Calculated properties

LaTeCl (space group P4/nmm) | HSE06+D3 | calculated minimum vertical gap between the valence and conduction bands 1.04 eV | volumetric mass density 6.17 g/cc | E_compound − E_competing phases -27 meV per atom
monoclinic NOClF4 (space group Cm, No. 8) | r2SCAN+D4 | calculated minimum vertical gap between the valence and conduction bands 2.08 eV
rhombohedral NaWSbO6 (space group R3, No. 146) | HSE06 hybrid DFT | calculated minimum vertical gap between the valence and conduction bands 4.16 eV
tetragonal LuPaO4 (space group I4_1/amd, No. 141) | DFT (PBEsol) | calculated minimum vertical gap between the valence and conduction bands 2.76 eV
Mg(SCN)2 (space group P21/c) | r2SCAN meta-GGA | calculated minimum vertical gap between the valence and conduction bands 3.89 eV
monoclinic K2YScSe4 (space group P2/m, No. 10) | HSE06 hybrid DFT | calculated minimum vertical gap between the valence and conduction bands 2.49 eV
CuGa2S3Br (space group Cm) | HSE06 hybrid DFT | calculated minimum vertical gap between the valence and conduction bands 2.20 eV
tetragonal Pt4Se2SCl2 (space group I-4m2, No. 119) | HSE06 hybrid DFT | calculated minimum vertical gap between the valence and conduction bands 1.70 eV
hexagonal titanium oxyfluoride (space group P-6m2, No. 187) | r2SCAN meta-GGA | calculated minimum vertical gap between the valence and conduction bands 3.42 eV
monoclinic NiTeO4 (space group P2_1/c, No. 14) | HSE06 hybrid DFT | calculated minimum vertical gap between the valence and conduction bands 2.59 eV
KSi2N3 (space group Cmc21) | HSE06 hybrid DFT | calculated minimum vertical gap between the valence and conduction bands 5.49 eV | volumetric mass density 3.40 g/cc | E_compound − E_competing phases 32 meV per atom
tetragonal LaBiO2Te (space group P4/nmm, No. 129) | HSE06 hybrid DFT | calculated minimum vertical gap between the valence and conduction bands 1.37 eV
orthorhombic K2CaAs2 (space group Immm, No. 71) | HSE06 hybrid DFT | calculated minimum vertical gap between the valence and conduction bands 0.63 eV
trigonal LuCuTeSe (space group P3m1, No. 156) | HSE06 hybrid DFT | calculated minimum vertical gap between the valence and conduction bands 2.61 eV
triclinic Ac2MgSi3O10 (space group P-1, No. 2) | HSE06 hybrid DFT | calculated minimum vertical gap between the valence and conduction bands 6.40 eV
Al2TeO6 (space group P42/mnm) | HSE06 hybrid DFT | calculated minimum vertical gap between the valence and conduction bands 4.29 eV